First-principles data

Oxygen-site carbon paired with zirconium-site tantalum in monoclinic ZrO2 (charge -1, at a 4-fold site of O, C1 symmetry) was studied in HSE06 at r2SCAN's lattice, where its C-Ta bond distance at the defect site equals 1.971 Å.